rhombohedral Na₂LiTlCl₆ [R3, no. 146], v(Tl) (q = 0), supercell size: 40 atoms, reference: pure elements by HSE (remark: doubtful: it includes the strain energy of another functional's geometry) -> defect formation energy 5.68 eV
In2Al3N5 [C2], neutral N vacancy (next to 2 Al), 30-atom cell, from the pure elements by r2SCAN+SOC (remark: doubtful: it includes the strain energy of another functional's geometry) -> defect formation energy 3.83 eV
trigonal Ti₃Mo₃Ge₂Si [P31m, no. 157], v(Ge) (q = 0), supercell size: 27 atoms, reference: pure elements by GGA-PBEsol -> defect formation energy 3.33 eV
triclinic PtBr₂I₂ [P-1, no. 2], I(Br) (q = 0) (site 1 of 2), supercell size: 30 atoms, reference: pure elements by DFT-LDA (remark: doubtful: it includes the strain energy of another functional's geometry) -> defect formation energy 0.04 eV